Calculated properties

* ZnS(110) (B3 structure) with a partially dissociated H2S layer (1:1 with surface Zn, one-third present as SH + H), band of the scissor of SH2 bonded to Zn (3 modes per cell) at the reacting site before the step S-H* + HfCl4 → S-HfCl3* + HCl, 1.2 nm² surface cell: rev-vdW-DF2 intensity-weighted ⟨ν̃_harm⟩ 1126 1/cm
* (100) facet of HfF4, reaction Hf* + 4 F* + 4 CF3COOH(g) → Hf vacancy + Hf(CF3COO)4(g) + 4 HF(g) at a top Hf atom (originally bonded to 6 F), 1.52 nm² supercell: RPBE//r2SCAN+rVV10 (remark: r2SCAN+rVV10 missed its lab check on which materials etch) overall reaction energy per atom removed 2.54 eV
* 2H-molybdenum(IV) selenide (space group P63/mmc), interstitial Pt: DD-RSH-CAM (remark: this charge state isn't settled) Pt–Se nearest-neighbour bond length for charge +1 2.32 Å
* reaction Ni(CH2CHCH2)(Cp)* → Ni(CH2CHCH2)* + (Cp)* on Ni/Si-terminated NiSi(111) precovered with 3.5 CH3 per nm², supercell area of 1.16 nm²: rev-vdW-DF2 (remark: the barrier may be far too high, as the path may not begin at the reactant's lowest pose; the layer rearranges into a higher form than its reference, and a lower one may exist) Ni-C bond length in the transition state (breaking bond) 2.58 Å, magnitude of the TS imaginary frequency with the slab atoms held fixed 161 1/cm, transition-state net Bader charge of the adsorbate -1.52 e, ΔE_ZPE‡ for the forward reaction -0.05 eV
* H2O adsorbed on Ru(10-15) precovered with 1.2 chd per nm², 1.69 nm² cell, chd: 1,3-cyclohexadiene: optB88-vdW//rev-vdW-DF2 (remark: the same calculation in rev-vdW-DF2 missed its lab check on clean surfaces) adsorbate binding energy (negative = attractive) -0.66 eV
* TS2 of the aqueous InCl2(H2O)-OIn(OH)2(H2O) + F⁻ reaction (In–O cleavage, cluster model of In2O3), 3 further explicit waters, etchant at 1 mol/L, a path on which the metal first binds the new group; at this point: In-O breaks: ωB97M-V/SMD//B3LYP-D4 WBI(In–O_leaving) 0.06, intrinsic atomic orbital (IAO) charge on the In center 1.34 e, IAO-derived partial atomic charge on the O being displaced -0.99 e
* amorphous GaZnO_x (Ga/Zn = 1/2), H atom (of a hydroxyl; nearest O at 0.996 and 1.73 Å; its O has Ga at 1.84 Å (which has 4 O), Ga at 1.88 Å (4 O)) at interstitial H (charge -1; as a hydroxyl; nearest metals Ga at 2.4 Å, Ga at 2.5 Å, Zn at 2.8 Å, Ga at 2.8 Å and Zn at 3.3 Å): LAK on r2SCAN geometries (remark: such values missed their lab check, which had only other elements; a learned potential made the glass; it may ionize in a larger cell; metals trap two of the electrons, and in HSE06 such forms are almost never as stable as charge +1; includes a lasting rearrangement of the glass) C_Q(²H) 0.204 MHz, quadrupolar asymmetry 0.10
* outward fluorine transport at the (111)-oriented molybdenum surface, 1.9 F/nm², subsurface (≤ 2.15 Å deep) → surface, most stable site of each: rev-vdW-DF2 + harmonic transition-state theory (remark: not checked against measurements) common logarithm of the first-order rate constant (s⁻¹) at 200 °C 4.1, common logarithm of the first-order rate constant (s⁻¹) at 300 °C 5.6, common logarithm of the first-order rate constant (s⁻¹) at 400 °C 6.6
* cubic nickel monoaluminide (space group Pm-3m), La diffusion via vacancies, Al sublattice, paired with V_Al, rich limits at the elemental references or the onset of spontaneous vacancy formation, other compounds not considered: optB86b-vdW on r2SCAN geometries (remark: the same calculation in r2SCAN missed its lab check; diffusion in real samples may be far faster) activation energy of diffusion with equilibrium vacancies, Ni-rich 1.89 eV, activation energy of diffusion with equilibrium vacancies, Al-rich 2.95 eV
* bare CoSi2(111) slab whose topmost trilayer is Si–Co–Si, Zr atom (bonded to 3 N and C, and to 3 Co of the surface) of intact adsorbed ZrCp(NMe2)3, coverage 0.91 × 10¹⁴ cm⁻²: r2SCAN+rVV10 (remark: partly dissociated, with a bond stretched by over 18%) minimum bond distance r_min(Zr–N) 2.25 Å, d_max(Zr–N) 2.32 Å, bonded Zr–C distance 2.47 Å, shortest adsorbate–surface Zr–Co distance 3.22 Å, longest Zr–Co(surf) bond length 3.24 Å, vertical offset Δz from the highest non-H atom of the pre-adsorption surface 1.8 Å
* gaseous Mg(OiPr)2, name: diisopropoxomagnesium: binary-encounter-Bethe (BEB) theory on Hartree-Fock orbitals with an ωB97M-V threshold (remark: not checked against measurements) electron impact energy at maximum σ_ion 78 eV
* ScF3(100), fivefold site, ligand transfer F* + SnCl4 → Cl* + SnFCl3, which hands Cl to a top Sc atom (originally bonded to 5 F), 1.62 nm² supercell: HSE06-D3(BJ)//r2SCAN+rVV10 (remark: r2SCAN+rVV10 missed its lab check on barriers; no saddle was found) reaction barrier with respect to the adsorbed reactant 1.83 eV, overall activation barrier including product desorption (maximum energy increase from any state to a subsequent one) 1.83 eV
* amorphous InGaO_x (In/Ga = 1/1), In atom (bonded to 5 O at 2.01 to 2.17 Å), pristine structure from quench run 7: r2SCAN with semicore states (remark: such values missed their lab check, which had only other elements; a learned potential made the glass) ¹¹⁵In quadrupolar coupling constant C_Q -183 MHz
* pristine (111) facet of Rh, ordered monolayer of the phosphonic acid C8H19O3P (R-PO(OH)2 → RPO3H* + ½ H2, R = octyl), 4.6 molecules/nm², 2 per cell: optB88-vdW on rev-vdW-DF2 geometries (remark: this kind of calculation missed its lab check; such changes were mostly too negative; noisy by about 0.05 eV) Φ_coated − Φ_uncoated -1.52 eV
* cubic diindium trioxide, complex of In-site Sn and O-site N, minimum-energy configuration at every charge state: DD-r2SCAN (remark: the supercell may bias an open shell's anisotropy; not checked against measurements) lowest eigenvalue of the elastic dipole tensor in charge state +1, with the Fermi level at the VBM (positive for lattice expansion) -1.2 eV, middle principal elastic dipole moment at charge +1, Fermi level at VBM (sign convention: positive expands the crystal) 0.3 eV, largest principal value of the elastic dipole tensor in charge state +1 with the Fermi level at the VBM (positive for lattice expansion) 2.3 eV
* α-cristobalite SiO2(101) with a single-silanol density of 4.9 nm⁻², band of the Si-O stretch of O bonded to Hf and Si (mixed with the Hf-O stretch of O bonded to Hf and Si; motion of the slab's own bonds; one mode per cell) at the reacting site after the step O-HfCl3* + HCOOH → O-HfCl2(O2CH)* + HCl (earlier: HfCl4 binds at O-H and loses Cl as HCl), 1.6 nm² surface cell: rev-vdW-DF2 (remark: not checked against measurements; the product may have lower forms) infrared intensity per cell for polarization perpendicular to the surface 350 km/mol
* cubic TiRu (space group Pm-3m), Ga diffusion via vacancies, Ru-site substitutional–vacancy pair, vacancy also on the Ru site: PBEsol on r2SCAN geometries (remark: not checked against measurements) binding energy of the solute–vacancy pair (positive values mean binding) 0.05 eV
* monoclinic zirconium(IV) oxide, complex of Zr-site Ta and Zr-site Ga, charge +1, spin 1/2, about C1 symmetry, nucleus: O with 1 Ga at 2.15 Å and 2 Zr at 2.27 to 2.30 Å, with the most spin: HSE06 (remark: a lower, rearranged state exists) ¹⁷O principal hyperfine coupling constant (smallest in magnitude) 79.6 MHz, intermediate-magnitude principal value of the ¹⁷O hyperfine tensor 81.7 MHz, ¹⁷O principal hyperfine coupling constant (largest in magnitude) -308 MHz, core-polarization contribution to the ¹⁷O isotropic hyperfine coupling constant 111 MHz
* CH3OH* → CH3O* + H* on Al/Ru-terminated RuAl(110): harmonic transition-state theory on optB88-vdW//rev-vdW-DF2 (remark: the same calculation in rev-vdW-DF2 missed its lab check on barriers) log10 k_fwd (s⁻¹) at 200 °C 9.5, log10 k_fwd (s⁻¹) at 300 °C 10.1, log10 k_fwd (s⁻¹) at 400 °C 10.6, log₁₀(k_−1/s⁻¹), reverse step, per site with θ = 1 for each reacting adsorbate, T = 300 °C 0.9, base-10 logarithm of the reactive sticking coefficient at 300 °C -0.4
* cubic Al3InAs4 (space group P-43m), In-site Be, alloy with an ordered atomic arrangement: DD-RSH-CAM (remark: this method missed its lab check) upper limit of the stable charge-state range 0.00 e, lowest value of q among the stable charge states -1 e
* F on O's site in amorphous In-Ga-Zn oxide (In:Ga:Zn = 1:1:4), at an O site originally bonded to Zn at 1.87 Å, Zn at 1.92 Å, Zn at 1.93 Å, In at 2.24 Å: HSE06 (remark: a learned potential made the glass; not checked against measurements; one site in one model) Fermi level, counted upwards from the conduction band minimum, at which the ion takes two electrons and parts into a neutral O vacancy and a distant ion (charge +1) 0.13 eV
* amorphous InZnO_x (In/Zn = 1/3), O atom (bonded to 3 In and 1 Zn; 3.00 Å from the defect) at an O vacancy (charge +2; the missing O was bonded to 2 In and 2 Zn; nearest metals Zn at 2.1 Å, Zn at 2.5 Å, In at 2.5 Å, Zn at 2.9 Å and In at 2.9 Å): HSE06 on r2SCAN geometries (remark: such values missed their lab check; a learned potential made the glass; includes a lasting rearrangement of the glass) ¹⁷O C_Q 2.72 MHz
* metathesis reaction SiBr4 + GeH4 → SiHBr3 + GeH3Br in the gas phase: PW6B95-D3(BJ)//ωB97X-D3(BJ) (remark: not checked against measurements) molar reaction enthalpy ΔrH at T = 298 K 5.7 kJ mol⁻¹
* an extra Ga atom in amorphous LaAlO3, charge +3, mean over cells: r2SCAN (remark: not checked against measurements; a learned potential made the glass; a lower path may be missing; the glass settles at the lowest site, which raises the barrier) barrier for 10 Å migration out of its deepest site 3.43 eV